Computed values

r²SCAN run on monoclinic HfO2 (P21/c), C on O's site next to Sr on Hf's site, charge -2, at a 3-fold site of O, C1 symmetry, local vibrational mode: the only one, an asymmetric Hf-C-Hf stretch (remark: its lab check passed, but had no case like this) finished: harmonic vibrational frequency shift on substituting ¹³C for the defect's ¹²C = -29.7 1/cm
r²SCAN run on diamond cubic Si (Fd-3m), Sb on Si's site next to interstitial H, charge 0, C3v symmetry, local vibrational mode: the 2nd highest of 2, a bend or wag of H across its bond to Si, 2-fold degenerate finished: harmonic frequency shift on replacing the defect's hydrogen with deuterium = -227.8 1/cm, harmonic isotopic frequency ratio ω_H/ωD (D substituted for the H atom of the defect) = 1.395
r²SCAN run on 4H-SiC, O–F defect pair (Oᵢ–Fᵢ), 4H polytype, charge -1, Cs symmetry, local vibrational mode: the only one, an asymmetric C-O-Si stretch finished: harmonic wavenumber shift Δν on substituting ¹⁸O for ¹⁶O at the defect's oxygen site = -36.2 1/cm, harmonic wavenumber shift on replacing ¹²C with ¹³C at a neighboring site 1.43 Å from the defect O atom = -15.7 1/cm
r²SCAN run on wurtzite GaN, vacancy–B defect pair (V(Ga)–B(Ga)), charge -3, C1 symmetry, local vibrational mode: the 3rd highest of 6 found about its light atoms, in a phonon gap (remark: its lab check passed, but had no case like this; the defect has a further local mode, which wasn't calculated; further local modes may be missing) finished: Δω_harm (¹¹B→¹⁰B at defect B) = 9.8 1/cm
r²SCAN run on alpha-Al₂O₃ (No. 167), C substituting for O, charge +3, C1 symmetry, local vibrational mode: the 2nd highest of 2, an asymmetric O-C-O stretch (remark: its lab check passed, but had no case like this; may lie within the host's longitudinal optical band) finished: harmonic vibrational frequency shift on substituting ¹³C for the defect's ¹²C = -16.5 1/cm, harmonic isotopic shift on replacing ¹⁶O with ¹⁸O at a site 1.45 Å from the defect's C = -10.0 1/cm
r²SCAN run on cubic In₂O₃, H at an interstitial site, charge +1, C1 symmetry, local vibrational mode: the 4th highest of 4, mostly of atoms other than the defect's H, in a phonon gap (remark: its lab check passed, but had no case like this) finished: harmonic isotopic shift on replacing ¹⁶O with ¹⁸O at a site 0.99 Å from the defect's H = -10.2 1/cm
r²SCAN run on α-quartz SiO₂ (No. 154), S–C defect pair (S(O)–C(Si)), charge 0, C1 symmetry, local vibrational mode: the 2nd highest of 3, in a phonon gap (remark: its lab check passed, but had no case like this; may lie within the host's longitudinal optical band) finished: harmonic vibrational frequency shift on substituting ¹³C for the defect's ¹²C = -10.7 1/cm